Computed values

compound; case; theory; remark; site-projected net spin of p character (PAW sphere) [electrons]
corundum (alumina); (Cl(O) + Ge(Al)) complex, charge -1, spin 1/2, about C1 symmetry, nucleus: O with 4 Al at 1.87 to 1.99 Å, 2.78 Å from the atom with the most spin, mean of 2 alike; HSE06; -; 0.026
c-boron nitride; (O(N) + Hᵢ) complex, charge +1, spin 1/2, about C3v symmetry, nucleus: N with 4 B at 1.54 to 1.57 Å, 4.54 Å from the atom with the most spin, mean of 3 alike; HSE06; this charge is never the stable one; 0.005